[r2SCAN meta-GGA] ordered Hf₁.₇₅Ti₀.₂₅Sn (C2/m, no. 12): computed band gap = 0.00 eV
[r2SCAN meta-GGA] CaNiSiGe2 (I4mm), (100) surface, 4.2 Å film: N(E) within ~0.2 eV of EF = 0.615 states/eV per atom